Computed values

NiMn2O6 in Pnnm / r2SCAN+U / mean atomic volume 9.0 Å³/atom
CsRbO in R-3m / DFT (r2SCAN) / formation energy per atom -1.07 eV/atom
(20-1)-oriented Co4Ni surface in P21/m / DFT (r2SCAN) / workfunction 4.76 eV
V(AsO4)F in C2/c / r2SCAN+U+rVV10 / maximum atomic magnetic moment μ_max 0.81 Bohr magnetons / Js 0.14 T / E(lowest non-FM order) − E(FM) 1 meV per magnetic atom
CsMn4AsS3 in Cmcm / hybrid DFT (HSE06) / maximum atomic magnetic moment μ_max 4.22 Bohr magnetons / Js 0.00 T / E(lowest non-FM order) − E(FM) -281 meV per magnetic atom
MgTeO3 in R-3 / r2SCAN+rVV10 / E_hull (compound itself excluded from the hull) 25 meV/atom
(100)-oriented AgPSe surface in Pnma / r2SCAN+rVV10 / workfunction 4.53 eV
MgRu3Sb3 in P-4 / r2SCAN+rVV10 / mean atomic volume 19.1 Å³/atom
SrMo2O5 in C2/m / DFT (r2SCAN) / mean atomic volume 12.0 Å³/atom
Nb6Mn6BeSi3As2 in P21/m / DFT (r2SCAN) / bulk elastic modulus 169 GPa
TlRuO3 in R-3 / DFT (r2SCAN) / D_calc 7.00 g/cm^3 / cohesive energy of the solid 4.43 eV/atom
(100)-oriented BaB6 surface in Pm-3m / DFT (r2SCAN) / surface energy σ 2.45 J/m^2